Formula	Space group	Theory	Result
orthorhombic Zr$_2$CuN	Cmcm, orthorhombic	r²SCAN	volume 15 Å³/atom
triclinic C$_{28}$H$_{16}$Cu$_2$F$_8$N$_2$O$_{10}$	P$\bar{1}$, triclinic	r²SCAN+rVV10 shifted to the HSE06 gap	onset of direct absorption at 1 per μm 4.24 eV; calculated onset above band gap 0.14 eV; onset of direct absorption at 10 per μm 5.68 eV; direct absorption at 589 nm 0.00 per μm; efficiency of an ideal solar cell 0.5 μm thick by direct absorption 0.0 %
ZrTi2O6	Cm	r²SCAN	bulk modulus 177 GPa
orthorhombic Ba$_3$Al$_2$Sb$_4$	Pnma, orthorhombic	r²SCAN+rVV10 shifted to the HSE06 gap	refractive index at 589 nm (along a) 3.89; refractive index at 589 nm (along b) 4.24; refractive index at 589 nm (along c) 4.02
tetragonal BaRh$_4$Si$_4$	I4/m, tetragonal	r²SCAN	states at the Fermi level 0.36 per eV per atom
CaGa4	I4/mmm	r²SCAN	resistivity times mean free path along worst axis 51.1 ×10⁻¹⁶ Ω m²
trigonal Pu$_2$H$_2$TeSe	P$\bar{3}$m1, trigonal	r²SCAN	magnetisation 1.01 T; spin polarisation at Fermi level 100 %
Cr$_4$AlB$_6$ MAB phase	-	r²SCAN	elastic constant (C44) 175 GPa; elastic constant (C55) 194 GPa; elastic constant (C66) 189 GPa
tetragonal Ti$_2$Ni$_2$Pt$_2$ZnAl	P$\bar{4}$m2, tetragonal	r²SCAN	quadrupole coupling size (Zn) 0.161 MHz; highest NQR line (Zn) 0.048 MHz; field gradient Vzz (Al) -0.03 ×10²¹ V/m²
tetragonal SrNiPdAs$_2$	P4/nmm, tetragonal	r²SCAN	permittivity at 633 nm (ε1) -5.1; permittivity at 633 nm (ε2) 7.5
Au3Zn	I4/mmm	r²SCAN	nearest neighbours (Au–Zn) 2.83 Å; nearest neighbours (Au–Au) 2.84 Å
BaSrPd4Si2	P-6m2	r²SCAN	interband ε2 (3 eV) 5.7; interband ε2 (5 eV) 5.9
UCoGa5	P4/mmm	r²SCAN	interband ε2 (3 eV) 17; interband ε2 (5 eV) 11
tetragonal Hf$_2$Pd$_9$Au	P4/mmm, tetragonal	r²SCAN	formation energy -0.6 eV/atom
monoclinic C$_{13}$H$_6$O$_4$S$_5$	Cm, monoclinic	r²SCAN+rVV10 shifted to the HSE06 gap	refractive index at 589 nm (at 18° from a) 1.73; refractive index at 589 nm (along b) 2.35; refractive index at 589 nm (at 46° from c) 2.49
orthorhombic NbO$_2$I	Pnma, orthorhombic	r²SCAN+rVV10 shifted to the HSE06 gap	refractive index at 589 nm (along a) 3.03; refractive index at 589 nm (along b) 2.79; refractive index at 589 nm (along c) 2.79